DFT results

We ran r2SCAN on the orthorhombic Pd4Sb3Sn (100) surface (Imm2, No. 44) and found that its γ_surf is 0.88 J/m^2. When the orthorhombic Na2Pt4Sb3 (101) surface (Cmce, No. 64) is calculated with r2SCAN, the γ_surf is 0.63 J/m^2. When the (110) surface of Ta8Ru (I4/mmm) is calculated with r2SCAN+rVV10, the γ_surf is 2.92 J/m^2. When the triclinic B2MgMnO5 (10-1) surface (P-1, No. 2) is calculated with r2SCAN+U, the γ_surf is 0.69 J/m^2. When the monoclinic OSc4Zr (111) surface (C2/c, No. 15) is calculated with r2SCAN, the γ_surf is 1.40 J/m^2. We ran r2SCAN on the monoclinic Ag2GeMgS4 (230) surface (Pc, No. 7) (remark: perhaps lowered by a distortion) and found that its γ_surf is 0.41 J/m^2. When the tetragonal B2Nb2Ta (100) surface (P4/mbm, No. 127) is calculated with r2SCAN, the γ_surf is 3.43 J/m^2. When the triclinic Bi4Hg3Sb2 (100) surface (P-1, No. 2) is calculated with r2SCAN+rVV10, the γ_surf is 0.50 J/m^2. We ran r2SCAN on the (02-21) surface of Mg2AlCr3S8 (R-3m) (remark: may be polar) and found that its γ_surf is 0.91 J/m^2. We ran r2SCAN+rVV10 on the (001) surface of AgCuIn2Te2Se2 (C2) and found that its γ_surf is 0.46 J/m^2. When the orthorhombic La4O4S3 (102) surface (Amm2, No. 38) is calculated with r2SCAN+rVV10 (remark: may be polar), the γ_surf is 1.03 J/m^2. When the tetragonal thulium vanadate (310) surface (I4_1/amd, No. 141) is calculated with PBEsol, the γ_surf is 0.75 J/m^2. When the tetragonal Ga2SnTe (113) surface (P-4m2, No. 115) is calculated with r2SCAN, the γ_surf is 0.52 J/m^2. When the monoclinic sodium trititanate (100) surface (P2_1/m, No. 11) is calculated with r2SCAN (remark: may be polar), the γ_surf is 1.46 J/m^2. We ran r2SCAN on the orthorhombic Hf3ORh (010) surface (Cmcm, No. 63) and found that its γ_surf is 1.54 J/m^2. We ran r2SCAN on the trigonal Ba3MgO9Re2 (10-11) surface (P-3m1, No. 164) (remark: may be polar) and found that its γ_surf is 1.16 J/m^2. We ran r2SCAN+rVV10 on the (001) surface of MgCd4Te5 (I-4m2) and found that its γ_surf is 0.45 J/m^2. When the cubic Ca6MoO8 (111) surface (Fm-3m, No. 225) is calculated with r2SCAN, the γ_surf is 1.28 J/m^2. When the (112) surface of Nb2CuSi2 (Immm) is calculated with r2SCAN, the γ_surf is 1.93 J/m^2. When the (011) surface of La5AlSi2O13 (Pm) is calculated with r2SCAN, the γ_surf is 1.19 J/m^2. When the cubic MnO6Sr2Zr (311) surface (Fm-3m, No. 225) is calculated with r2SCAN+U, the γ_surf is 1.58 J/m^2. We ran r2SCAN on the orthorhombic Er3Tl (100) surface (Pnma, No. 62) and found that its γ_surf is 1.12 J/m^2. When the cubic Os4PaSc3 (110) surface (Im-3m, No. 229) is calculated with r2SCAN, the γ_surf is 2.16 J/m^2. When the (11-1) surface of Ba3Sn2P4 (P21/c) is calculated with r2SCAN+rVV10, the γ_surf is 0.65 J/m^2. We ran r2SCAN on the (21-31) surface of Hf3Zr (P63/mmc) and found that its γ_surf is 2.06 J/m^2. We ran r2SCAN on the (100) surface of SrPtCd (Pnma) and found that its γ_surf is 0.84 J/m^2. We ran r2SCAN on the (001) surface of Hf2TiCo2Si3 (Cmcm) and found that its γ_surf is 2.25 J/m^2. When the (100) surface of Al2TeSe4 (I4/m) is calculated with r2SCAN+rVV10, the γ_surf is 0.35 J/m^2. When the orthorhombic CsHg2S4Tl (011) surface (I222, No. 23) is calculated with r2SCAN, the γ_surf is 0.19 J/m^2. We ran r2SCAN on the orthorhombic CaO6PbZr2 (111) surface (Pmc2_1, No. 26) and found that its γ_surf is 1.25 J/m^2. We ran r2SCAN on the monoclinic Ca2Hf3O8 (31-1) surface (C2/m, No. 12) and found that its γ_surf is 0.98 J/m^2. We ran r2SCAN on the (221) surface of Mo3Re2C (P4132) and found that its γ_surf is 2.97 J/m^2.